Computed values

An O atom (bonded to 4 Ga at 1.85 to 2.13 Å) (the lower in coupling of 2 such) in a-GaZnO (Ga:Zn = 5:1) (defect-free, quenched sample 8) was studied in LAK on r2SCAN geometries (remark: such values missed their lab check; a learned potential made the glass), where its ¹⁷O quadrupolar coupling constant C_Q equals -2.84 MHz. The band of the antisymmetric deformation of CH3 bonded to C (mixed with the scissor of CH2 bonded to C and N; 2 modes per cell) at the reacting site before the step O-Hf(NEtMe)(OH)2* + H2O → O-Hf(OH)3* + HNEtMe (earlier: Hf(NEtMe)4 binds at O-H and loses NEtMe as HNEtMe, then H2O replaces the grafted group's NEtMe with OH, releasing HNEtMe (twice)) on SiO2(101) (α-cristobalite, 4.9 single silanols/nm²) (1.6 nm² cell) was studied in DFT-PBEsol (remark: not checked against measurements; rough, from few k-points), where its in-plane IR intensity per cell (x + y) equals 7.9 km/mol. diffusion of the Si self-interstitial along the (114)[1-10] symmetric tilt grain boundary in C11b WSi2 was studied in RPBE (remark: not checked against measurements), where its segregation energy referenced to the identical defect in bulk WSi2 (negative values favor segregation) equals -3.47 eV. Within PBEsol on r2SCAN+rVV10 geometries, a tetragonal P4mm BaTiO3(001) ferroelectric capacitor with Pt(001) electrodes under short-circuit boundary conditions (17 cation planes thick, ending in BaO, fcc Pt strained to fit the film, abrupt single-domain model, with Pb in place of all the outermost cations at its top interface, at the bottom electrode) (remark: the same calculation in r2SCAN+rVV10 missed its lab check; includes any change in the interface's bonding) is found to have an electron barrier change ΔΦn upon polarization switching (away from the electrode minus toward it) of -0.43 eV. Within HSE06 ΔSCF on r2SCAN+rVV10 geometries, a surface Ga atom (bonded to 3 O, and to I of the adsorbate; 0.2 Å above the adsorbate-free surface's top heavy atom) beside reacted SiH2I2 (split into SiH2 (on O) and 2 × I (on Ga)) on clean β-Ga2O3(010) surface (coverage 0.73 per nm²) (remark: its lab check passed, but had no case like this; the surface is metastable, as it has a lower form; other products may be lower) is found to have an EB(Ga 2p3/2) − EB(substrate Ga 2p3/2) of -0.29 eV. An O atom (bonded to 1 In, 1 Ga and 1 Zn; 3.10 Å from the defect) at an O vacancy holding one H (charge +1; as H on metal; the missing O was bonded to 2 In, 1 Ga and 1 Zn; nearest metals Zn at 2.0 Å, In at 2.2 Å, In at 2.3 Å, Ga at 2.5 Å and In at 3.3 Å) in amorphous In-Ga-Zn-O (In:Ga:Zn = 1:2:1) was studied in LAK on r2SCAN geometries (remark: such values missed their lab check; a learned potential made the glass), where its ¹⁷O quadrupolar coupling constant C_Q equals 2.49 MHz. Within r2SCAN+rVV10, a single Nb adatom on bare ZrN(100) (unreacted with the surface) (remark: this method missed its lab check) is found to have an adatom adsorption energy vs. free atom, sign chosen so that positive means bound of 3.87 eV. Within r2SCAN molecular dynamics, the recoil ejection of Hf from the surface of amorphous HfO2 with 6.7 OH per nm², then modified (OH replaced by Br: 3.3 per nm²) (kick along the outward normal to the Hf atom, which has 5 Hf-O and 2 Hf-Br bonds to the surface and lies 3.55 Å below the highest atom, 1.19 nm² cell at 0 K, one trajectory after a recoil of 22.43 eV, the departing fragment being the kicked atoms with any ligands that hung on them, less any that have broken away) (remark: may be off, as the trajectory didn't conserve energy well; a learned potential made the glass) is found to have a m_sph of the departing fragment at t = 98.22 fs of 0.00 μ_B, a m_sph of the departing fragment at t = 122.08 fs of 0.00 μ_B, a m_sph of the departing fragment at t = 154.51 fs of 0.00 μ_B, a m_sph of the departing fragment at t = 201.05 fs of 0.00 μ_B, a m_sph of the departing fragment at t = 253.46 fs of 0.00 μ_B and a m_sph of the departing fragment at t = 296.09 fs of 0.00 μ_B. Within hybrid DFT (HSE06), a Mo-on-Zr substitution in monoclinic ZrO2 in P21/c (charge 0, spin 1, about C1 symmetry, nucleus: Zr with 7 O at 2.06 to 2.26 Å, 3.45 Å from the atom with the most spin) (remark: hardly checked against measurements for such a metal; the isotropic part lacks core polarization) is found to have a ⁹¹Zr anisotropic hyperfine coupling constant b (A∥ = a + 2b) of -0.39 MHz. OH adsorbate on β-phase Si3N4(0001) with 6.0 Si-H and 6.0 NH nm⁻² (coverage 0.67 per nm², reacted: its O on 1 Si, H came loose from the slab, and in the surface 1 Si-H bond opened) was studied in RPBE-D3//r2SCAN+rVV10 (remark: not checked against measurements; other products may be lower), where its adsorption energy of the reacted state relative to the gas-phase molecule (negative if exothermic) equals -1.59 eV. An O atom (bonded to 3 Ga; 2.46 Å from the defect) at an O vacancy (charge 0; the missing O was bonded to 3 Ga; nearest metals Ga at 1.9 Å, Ga at 2.2 Å, Ga at 2.4 Å, Ga at 2.6 Å and Ga at 3.9 Å) in amorphous In-Ga oxide (In:Ga = 1:5) was studied in HSE06 on r2SCAN geometries (remark: such values missed their lab check; a learned potential made the glass), where its ¹⁷O quadrupolar coupling constant C_Q equals 4.92 MHz. An H atom (neighbours Ga at 1.60 Å (which has 3 O), Zn at 1.82 Å (3 O); nearest O at 2.64 and 2.66 Å) at an O vacancy holding one H (charge 0; as H on metal; the missing O was bonded to 2 Ga and 1 Zn; nearest metals Zn at 1.6 Å, Ga at 2.0 Å, Ga at 2.6 Å, Ga at 3.2 Å and Zn at 3.2 Å) in a-GaZnO (Ga:Zn = 1:2) was studied in DFT (r2SCAN) (remark: a learned potential made the glass; it may ionize in a larger cell; this form is never the stable one in HSE06), where its Ns↑ − Ns↓ in the atom's PAW sphere equals 0.002 electrons. An ordered monolayer of the thiol C10H5F17S (R-SH → RS* + H*, R = 1H,1H,2H,2H-perfluorodecyl, H* on a surface anion) on clean MgO(100) surface (2.84 molecules per nm², 1 per cell) was studied in rev-vdW-DF2 (remark: this kind of calculation missed its lab check; such tilts were far too large; protons moved, so the layer isn't quite the equation's product), where its tail tilt angle θ from the surface normal equals 44 °. A Zn atom (bonded to 4 O; 3.97 Å from the defect) at interstitial H (charge -1; as H on metal; nearest metals In at 1.7 Å, Ga at 2.4 Å, Ga at 2.9 Å, In at 2.9 Å and In at 3.2 Å) in amorphous In-Ga-Zn-O (In:Ga:Zn = 3:1:1) was studied in HSE06 on r2SCAN geometries (remark: such values missed their lab check; a learned potential made the glass; usually not the lowest form at this charge; the sign means little, as η is near 1), where its C_Q (e²qQ/h) of ⁶⁷Zn equals 15.5 MHz. Within LAK on r2SCAN geometries, an O atom (bonded to 3 In; 3.15 Å from the defect) at an O vacancy (charge +2; the missing O was bonded to 4 In; nearest metals In at 2.0 Å, In at 2.6 Å, In at 2.6 Å, In at 2.7 Å and In at 3.6 Å) in amorphous In-Ga-Zn oxide (In:Ga:Zn = 4:1:1) (remark: such values missed their lab check; a learned potential made the glass; includes a lasting rearrangement of the glass) is found to have a ¹⁷O quadrupolar coupling constant C_Q of 4.76 MHz. Within PBEsol (partly with r2SCAN force constants) + T-matrix and Boltzmann transport, an Au-on-In substitution in bixbyite In2O3 in Ia-3 (S6-symmetric In site, neutral, 1e20 defects/cm³) (remark: the same calculation in r2SCAN missed its lab check) is found to have an average rate of phonon scattering by defects at 0.5 THz of 0.042 ns⁻¹, an average rate of phonon scattering by defects at 1 THz of 0.61 ns⁻¹, an average rate of phonon scattering by defects at 1.5 THz of 3.3 ns⁻¹, an average rate of phonon scattering by defects at 2 THz of 14 ns⁻¹, an average rate of phonon scattering by defects at 3 THz of 42 ns⁻¹ and an average rate of phonon scattering by defects at 4 THz of 53 ns⁻¹. The etch step HF(g) → F (on 1 Ga) + H (on 1 P) (HF splitting its H-F bond, starting over Ga and P) on bare GaP(110) (1.25 nm² cell) was studied in HSE06-D3(BJ)//r2SCAN+rVV10 (remark: not checked against measurements), where its energy barrier from the adsorbed state equals 0.25 eV, its TS energy relative to separated reactants equals -0.33 eV and its barrier height for the reverse reaction equals 0.55 eV. the reaction W(CH3)6(g) + NH3(g) → W(s) + HCN(g) + 5 CH4(g) was studied in ωB97M(2) with measured sublimation enthalpies (remark: the same calculation in ωB97M-V missed its lab check), where its ΔrH(298 K) equals -4.44 eV. diffusion of sulfur in bulk copper was studied in rev-vdW-DF2 (remark: the same calculation in r2SCAN missed its lab check), where its migration barrier of the S_Cu–V_Cu complex equals 0.69 eV. Within hybrid DFT (HSE06), the vacancy–Bi complex (Vac_Ge–Bi_Ge) in alpha-Ge (at the measured lattice, charge 0, spin 1/2, about Cs symmetry, nucleus: Ge with 4 Ge at 2.45 to 2.48 Å, 4.2 Å from the atom with the most spin, mean of 2 alike) (remark: probably depends on the cell's size; sensitive to the k-mesh; rough, as it's sensitive to the k-mesh; the isotropic part lacks core polarization) is found to have an isotropic ⁷³Ge hyperfine constant of -3.56 MHz and a uniaxial part (A∥ − A_iso)/2 of the Ge-73 hyperfine tensor of -1.45 MHz. Within HSE06 at r2SCAN's lattice, the S–B complex (S_N–B_Al) in 2H-AlN (charge -1, Cs symmetry, atom: the defect's B, with 3 N and 2 Al as neighbours) is found to have a largest wavenumber from the one-atom partial Hessian (rest of the 72-site supercell frozen, one k-point) of 691 1/cm. gaseous InHMeCl (name: chlorohydrido(methyl)indium) was studied in binary-encounter-Bethe (BEB) theory on Hartree-Fock orbitals with an ωB97M-V threshold (remark: this method missed its lab check), where its peak total electron-impact ionisation cross-section equals 10.5 Å². Within DFT-PBEsol, the polar Pca2₁ phase of HfO2 with 3.12 cat.% Ca and 6.25 cat.% Ta (stress-free, one quasi-random Hf29Ta2CaO64 cell, single domain, axis 1 the long one and 3 along the polarization as counted from fluorite) (remark: not checked against measurements) is found to have a piezoelectric stress constant e33 of -1.30 C/m2, a piezoelectric stress constant e31 of -1.60 C/m2, a piezoelectric stress constant e32 of -1.39 C/m2, a piezoelectric stress constant e15 of -0.22 C/m2 and a piezoelectric stress constant e24 of 0.71 C/m2. Within harmonic transition-state theory on optB88-vdW//rev-vdW-DF2, the reaction AlH3(N(CH3)3)* → AlH2(N(CH3)3)* + H* on Al/Rh-terminated RhAl(110) precovered with 11.9 F per nm² (1.01 nm² cell) (remark: the same calculation in rev-vdW-DF2 missed its lab check on clean surfaces' barriers; the layer has a lower arrangement that the search missed; the saddle has no imaginary mode on a rigid slab; the surface itself rearranges; counts from the reactant's rearranged layer; may include a further rebuilding of the surface; any barrier to entering the layer is left out; the saddle is mainly another motion than the bond's breaking; may be too fast, as any rise to the separated fragments isn't counted) is found to have a log10 γ (reaction probability per gas-phase collision with the surface, no blocking by the layer, 300 °C) of 0.0.